formula & system & method & remark & result \\
\hline
AlBr_ads → Al_ads + Br_ads on the (111) surface of molybdenum & - & r2SCAN+rVV10//rev-vdW-DF2 & the same calculation in rev-vdW-DF2 missed its lab check & energy barrier for the surface reaction from the adsorbed initial state 0.11 eV; E$_{TS}$ relative to the gas-phase reactant -4.15 eV \\
C$_2$H$_2$(ads) → 2 CH(ads) on Rh(111) with 4.0 preadsorbed N atoms per nm² & slab cell with a surface area of 1.01 nm² & r2SCAN+rVV10//rev-vdW-DF2 & the same calculation in rev-vdW-DF2 missed its lab check on clean surfaces' barriers; the saddle has no imaginary mode on a rigid slab; DFT didn't follow the whole path; the slab's lower magnetic state isn't used & energy barrier for the surface reaction from the adsorbed initial state 0.66 eV; reverse E$_a$ relative to isolated adsorbed products 0.86 eV \\
the reaction CH3CH(CH3)CH2C(CH3)CH3* → CH3CH(CH3)CHC(CH3)CH3* + H* on Ru(10-15) & - & RPBE//rev-vdW-DF2 & - & energy barrier for the surface reaction from the adsorbed initial state 0.00 eV \\
decomposition of surface-bound CHOH to surface-bound COH and hydrogen adatom on Ir(111) & - & RPBE//rev-vdW-DF2 & - & energy barrier for the surface reaction from the adsorbed initial state 0.46 eV \\